Simulation summary

AcMgSb2 [Pbcm], (001) surface by r2SCAN+rVV10 => surface energy per unit area 0.75 J/m2
Ag2AuGe2Si3P6 [Cm, No. 8], (101) facet by r2SCAN meta-GGA => surface energy per unit area 0.69 J/m2
LiSrO [P4/nmm], (111) surface by r2SCAN meta-GGA => surface energy per unit area 0.52 J/m2
Be2B2O5 [Imm2, No. 44], (121) facet by r2SCAN meta-GGA (remark: may be polar) => surface energy per unit area 1.08 J/m2
Pb3Bi2Te6 [P3_112, No. 151], (2-1-12) facet by r2SCAN+rVV10 => surface energy per unit area 0.41 J/m2
VMo2C2 [R-3m, No. 166], (01-15) facet by r2SCAN meta-GGA => surface energy per unit area 1.69 J/m2
Cs2RbBiTe3 [P213], (211) surface by r2SCAN+rVV10 (remark: perhaps lowered by a distortion) => surface energy per unit area 0.28 J/m2
Sr3Pd2Cu4As6 [I-4m2, No. 119], (116) facet by r2SCAN meta-GGA => surface energy per unit area 0.66 J/m2
Pt2Ga2Al [P-3m1, No. 164], (11-20) facet by r2SCAN meta-GGA => surface energy per unit area 1.25 J/m2
sodium zinc antimonide [Pbca, No. 61], (100) facet by r2SCAN meta-GGA => surface energy per unit area 0.45 J/m2
CeBi6O12 [P1, No. 1], (10-1) facet by r2SCAN meta-GGA => surface energy per unit area 0.49 J/m2
YSbO4 [P2/c, No. 13], (10-1) facet by r2SCAN meta-GGA => surface energy per unit area 1.24 J/m2
Tl2CdSiTe4 [I-42m, No. 121], (321) facet by r2SCAN meta-GGA => surface energy per unit area 0.24 J/m2
Sr2Al [C2/m, No. 12], (001) facet by r2SCAN meta-GGA => surface energy per unit area 0.33 J/m2
Y2MoRu3 [R-3m, No. 166], (10-11) facet by r2SCAN meta-GGA => surface energy per unit area 1.85 J/m2
InAl4As5 [I-4m2], (101) surface by r2SCAN+rVV10 (remark: may be polar) => surface energy per unit area 1.04 J/m2
lead(IV) sulfide [P-3m1, No. 164], (01-11) facet by r2SCAN+rVV10 => surface energy per unit area 0.25 J/m2
Ga2SeS [P6_3mc, No. 186], (11-20) facet by r2SCAN+rVV10 => surface energy per unit area 0.87 J/m2
Cs2TiSnMo2O8(AsO4)2 [P-1, No. 2], (001) facet by r2SCAN meta-GGA (remark: may be polar) => surface energy per unit area 0.81 J/m2
CaBeO2 [P3_121, No. 152], (10-10) facet by r2SCAN meta-GGA => surface energy per unit area 1.45 J/m2
Mg2InSbSe2 [Imm2, No. 44], (101) facet by r2SCAN meta-GGA => surface energy per unit area 0.56 J/m2
Na2CoF4 [Pbam, No. 55], (021) facet by r2SCAN meta-GGA => surface energy per unit area 0.67 J/m2
InAl2BiSb2 [Imm2, No. 44], (001) facet by r2SCAN+rVV10 => surface energy per unit area 0.67 J/m2
SnN2 [Pa-3, No. 205], (320) facet by r2SCAN meta-GGA => surface energy per unit area 1.81 J/m2
Ba2PbTaO6 [R-3, No. 148], (0001) facet by DFT-LDA => surface energy per unit area 0.47 J/m2
LiIn3AlP3TeS [Imm2, No. 44], (010) facet by r2SCAN+rVV10 => surface energy per unit area 0.71 J/m2
AlB2-type magnesium diboride [P6/mmm, No. 191], (10-12) facet by r2SCAN meta-GGA => surface energy per unit area 2.09 J/m2
lanthanum stannate pyrochlore, (331) facet by r2SCAN meta-GGA (remark: may be polar) => surface energy per unit area 1.42 J/m2
YHfPd6 [Fm-3m], (111) surface by r2SCAN meta-GGA => surface energy per unit area 1.73 J/m2
Na2CaCrRe2B6P12 [Cm, No. 8], (110) facet, nonmagnetic calculation by r2SCAN meta-GGA (remark: may be polar) => surface energy per unit area 1.71 J/m2
Ag2Ti2VO6(PO4) [Pna2_1, No. 33], (001) facet by r2SCAN+rVV10 => surface energy per unit area 0.69 J/m2
CuAlSi2As4 [Pc], (110) surface by r2SCAN meta-GGA (remark: may be polar) => surface energy per unit area 0.73 J/m2